| crystal | space group | system | method | remark | strain normal to the (0001) plane [%] |
|---|---|---|---|---|---|
| YHBr2 | P63/mmc | (0001)-plane biaxial strain: -1.2% | r²SCAN+D3(BJ) | - | 0.537 |
| Al3AsSb2 | P3m1 | -2.4% biaxial strain in the (0001) plane | r2SCAN | - | 1.246 |
| La2Rh | R-3m | -2.4% biaxial strain in the (0001) plane | r2SCAN | - | 4.369 |
| In2GaAsSb2 | P3m1 | -1.5% biaxial strain in the (0001) plane | r2SCAN | - | 0.824 |
| hexagonal diamond silicon | - | (0001)-plane biaxial strain: -0.75% | r2SCAN | - | 0.240 |
| scandium indium sulfide (ScInS2) | P63/mmc | (0001)-plane biaxial strain: -4.5% | HSE06 | - | 2.063 |
| SnSb2Te4 | R-3m | (0001)-plane biaxial strain: +1.2% | r²SCAN+rVV10 | - | -1.380 |
| GaAlNP | R3m | +1% biaxial strain in the (0001) plane | r2SCAN | - | -0.428 |
| MgCdZnO3 | P3m1 | -1.5% biaxial strain in the (0001) plane | r2SCAN | - | 1.130 |
| Ca2AsPS6 | R3 | (0001)-plane biaxial strain: -1% | HSE06+D3 | - | 0.395 |
| GaAl3N2P2 | P3m1 | (0001)-plane biaxial strain: +3% | r2SCAN | - | -1.832 |
| ilmenite-type MnNiO3 | R-3 | -1% biaxial strain in the (0001) plane | HSE06 | - | 0.834 |
| indium gallium aluminum nitride (InGaAl2N4) | R-3m | (0001)-plane biaxial strain: +1% | r2SCAN | - | -0.298 |
| delafossite silver aluminate | R-3m | (0001)-plane biaxial strain: +0.5% | r2SCAN | - | -0.134 |
| GaPbIO6 | P312 | (0001)-plane biaxial strain: -0.5% | r2SCAN | - | 0.512 |
| Sn2GeSi5 | P3m1 | (0001)-plane biaxial strain: +0.8% | r2SCAN | - | -0.250 |
| delafossite PtCoO2 | - | (0001)-plane biaxial strain: +2.4% | r2SCAN | - | -1.026 |
| KInC2O6 | R-3 | -0.8% biaxial strain in the (0001) plane | r2SCAN | - | 1.160 |
| magnesium indium gallium oxide (MgInGaO4) | R3m | (0001)-plane biaxial strain: -1% | r2SCAN | - | 0.947 |
| sodium silver indium chloride (NaAg2InCl6) | R3 | (0001)-plane biaxial strain: -3% | r2SCAN | - | 4.090 |
| Zr3SSeTe4 | P3m1 | (0001)-plane biaxial strain: -1% | r²SCAN+rVV10 | - | 0.595 |
| SrMn2Sb2 | P-3m1 | -1% biaxial strain in the (0001) plane | PBEsol | not the ground state | 0.777 |
| In6NP4As | R3 | (0001)-plane biaxial strain: -1% | r2SCAN | - | 0.559 |
| Ga3Al3TeSe2S3 | P31m | (0001)-plane biaxial strain: +1% | r²SCAN+D3(BJ) | - | -0.741 |
| strontium aluminum carbide (SrAl2C2) | P-3m1 | (0001)-plane biaxial strain: -1% | r2SCAN | - | 0.352 |
| Al6As5Sb | P3m1 | +1.5% biaxial strain in the (0001) plane | r2SCAN | - | -0.703 |
| titanium diselenide (TiSe2) | P63mc | (0001)-plane biaxial strain: +1.6% | r²SCAN+D3(BJ) | - | -0.969 |
| scandium silver oxide (ScAgO2) | P63/mmc | (0001)-plane biaxial strain: -1% | PBEsol | - | 0.514 |
| cesium sodium bismuth bromide (CsNa2BiBr6) | R3 | (0001)-plane biaxial strain: -2.4% | r2SCAN | - | 2.248 |
| tin germanide (SnGe3) | R3m | (0001)-plane biaxial strain: +1.5% | r2SCAN | - | -0.587 |
| SnGeSiO6 | P312 | (0001)-plane biaxial strain: -4.5% | r2SCAN | - | 3.733 |
| Ti2ZrS4Se2 | P3m1 | (0001)-plane biaxial strain: -1% | r²SCAN+D3(BJ) | - | 0.483 |